Calculated properties

- W on In's site near the interface of amorphous Al2O3 on bixbyite In2O3(001), 3.7 Å into the bixbyite In2O3 from interface 1: r2SCAN meta-GGA (remark: one site in one model; one charge is only metastable; the same calculation in HSE06 missed its lab check) position of the +3/+2 defect level above the bixbyite In$_{2}$O$_{3}$ valence band maximum 1.77 eV